Simulation summary

formula & symmetry & case & functional & result \\
\hline
In4P3As & I212121 & Pb substituting for In (next to 4 P), 6.25% Pb & HSE06 & calculated widest gap in the density of states around EF 0.478 eV; calculated ε(lowest unoccupied) − ε(highest occupied) 0.000 eV \\
Al2Ti6O & - & (0001) film, around 9 Å in thickness, indices relative to the ordered structure's axes, outermost Ti exchanged for Zr & PBEsol & work function Φ 4.20 eV \\
monoclinic MnCoS3 & P2_1/m & - & PBEsol+SOC & near-Fermi-level density of states (DOS, window half-width ≈ 0.2 eV) 0.458 states/eV per atom; maximum local spin moment 2.233 μ_B; maximum absolute site-resolved orbital moment m_orb 0.002 μ_B \\
monoclinic Bi3SbSe2Te4 & Cm & - & HSE06+D3 & calculated band-gap energy 0.93 eV \\
hexagonal Ta2Ba4O9 & P6_3/m & cadmium substituting for tantalum, 1/4 substitution & BEEF-vdW & substitution energy E_sub 11.85 eV \\
MgTi3C & Pm-3m & Pb substituting for Mg, 1 in 7 & HSE06 & near-Fermi-level density of states (DOS, window half-width ≈ 0.4 eV) 0.424 states/eV per atom \\
BeCd3Te4 & I-42m & (100) surface, 6.3 Å film & PBEsol & ionization potential 5.14 eV \\
tetragonal MoTa (100) & P4/nmm & 8.0 Å thick & r²SCAN+SOC & work function Φ 3.85 eV \\